Calculated properties

Q: What does r²SCAN give for Ca2LaGeS4Cl3 in Cmc21?
A: The electrons per atom (filled shells, S 3p) is 4.8, the band centre from the valence band top (filled shells, S 3p) is -1.56 eV, the electrons per atom (filled shells, Cl 3p) is 5.6 and the band centre from the valence band top (filled shells, Cl 3p) is -2.71 eV.